Calculated properties

formula & method & slope of the stacking-fault energy [mJ/m² per at.%] & stacking-fault energy of the pure metal [mJ/m²] & volume added per dissolved atom [Å³] \\
\hline
Cr-doped Ti & r²SCAN & -11.167 & 349.498 & -1.999 \\